Calculated properties

crystal & space group & system & method & remark & result \\
\hline
Ba₂ScIrO₆ & Fm3̄m & S_O center, 1 in 18 & DFT-r2SCAN & - & mean distance from the doped site to its 2 nearest neighbours 2.278 Å; change in volume per atom 4.172 % \\
NaLiCuF6 & P312 & (11-20) surface, 7.5 Å film & DFT-HSE06 & - & electron affinity 8.40 eV \\
Hf2TiO6 & P42/mnm & Sb substituting for Ti, 1 in 4 & rev-vdW-DF2 & doubtful: it includes the strain energy of another functional's geometry & substitution energy 6.14 eV \\
silicon(IV) oxide (SiO₂) & P1 & Nb_Si center (site 2 of 4), 1 in 16 & optB88-vdW & doubtful: it includes the strain energy of another functional's geometry & substitution energy 2.40 eV \\
Ir₂Ni & I4/mmm & (101) surface plane, 10.4 Å film & DFT-PBEsol & - & density of states within about 0.2 eV of the Fermi level 1.386 states/eV per atom \\
HfSnPtSe₆ & R3 & - & r2SCAN+D3(BJ) & - & formation energy -0.75 eV/atom \\
NbRh & P4/mmm & Ag_Rh center, 1 in 16 & DFT-r2SCAN & - & density of states within about 0.4 eV of the Fermi level 0.796 states/eV per atom \\
Ba₅Al₆ & P6̄m2 & - & DFT-r2SCAN & - & lattice constant a 6.054 Å; lattice constant c 11.32 Å \\
Mg2YSi2 & P4/mmm & neutral Si-on-Mg antisite (site 2 of 2), 30-atom cell & HSEsol & - & density of states within about 0.4 eV of the Fermi level 0.303 states/eV per atom \\
Ti₂Ru & I4/mmm & (100) surface plane, 4.6 Å film & DFT-PBEsol & - & surface energy 2.89 J/m2 \\
PtPdNi2 & - & (11-20) film, about 8 Å thick, with Co for the outermost Pd & DFT-r2SCAN & - & work function 4.52 eV \\
Au₃In₃BiSb₂ & P3m1 & - & r2SCAN+SOC & doubtful & density of states within about 0.4 eV of the Fermi level 0.412 states/eV per atom \\